I4/mmm SrGa4(101) on R3m MoS2(0001)
functional: r2SCAN+rVV10
shortest nearest-neighbor distance across the interface: 2.97 Å
potential step due to the interface dipole: -2.27 eV

P-6m2 MoP(10-11) on Imma Zn2SnO4(100) [spinel (110)]
functional: r2SCAN+rVV10
shortest nearest-neighbor distance across the interface: 2.03 Å
potential step due to the interface dipole: -0.54 eV

Pt₂Si(100) (I4/mmm)/CaSnF₆(011̄2) (R3̄) junction
functional: r2SCAN+rVV10
shortest nearest-neighbor distance across the interface: 2.66 Å
potential step due to the interface dipole: -0.24 eV

P63/mmc Zn(0001) on F-43m SiGe(110)
functional: r2SCAN+rVV10
shortest nearest-neighbor distance across the interface: 2.41 Å
potential step due to the interface dipole: -0.75 eV